Simulation summary

* orthorhombic Al1 Ru3 Ti4 in Pmmm: r²SCAN cell volume per atom 15 Å³ per atom
* tetragonal Ba2 H1 Sb1 in P4/nmm: r²SCAN cell volume per atom 32 Å³ per atom
* tetragonal Ag2 Ge1 Hg1 Te4 in I-4, +0.75% biaxial strain in the (001) plane: MACE-MPA-0 (machine-learned potential) cell volume per atom 34 Å³ per atom
* orthorhombic Al1 In1 P1 Sb1 in Pmm2: HSE06 cell volume per atom 27 Å³ per atom